Calculated properties

We ran r2SCAN meta-GGA on LaCa2N in No. 129 and found that its largest atomic moment is 0.08 μB, its magnetisation is 0.05 T and its size of the spin polarisation at Fermi level is 2 %.
When YCu3O2(SeO3)2Cl in Pmmn is calculated with r2SCAN+U (remark: the magnetic order is undecided), the largest atomic moment is 0.70 μB, the magnetisation is 0.17 T and the lead of parallel spins over the best other order is 0.0 meV per magnetic atom.